Calculated properties

- SnGeSi4N8 (I-4): DFT (r2SCAN) compression modulus 235 GPa
- Au4Ga3Bi3 (P3m1): DFT (PBEsol) compression modulus 80 GPa
- monoclinic Eu2Pd2Ag (#15): MACE-MPA-0 (machine-learned potential) compression modulus 53 GPa
- HfN (P63/mmc), started as P63/mmc: DFT (r2SCAN) compression modulus 277 GPa [measured: HfN (rock salt, Fm-3m): bulk modulus 306 GPa (from single-crystal elastic constants)]
- orthorhombic RuPd3Ni2Si3 (#38): DFT (PBEsol) compression modulus 213 GPa
- cubic Pt7Ag (#225): DFT (PBEsol) compression modulus 266 GPa
- Fe3Zn (I4/mmm): MACE-MPA-0 (machine-learned potential) (remark: doubtful: it relaxed to a cell whose proportions differ from the given one's by over 8%) compression modulus 141 GPa
- tetragonal GaBP2 (#115): PBEsol+D3(BJ) compression modulus 124 GPa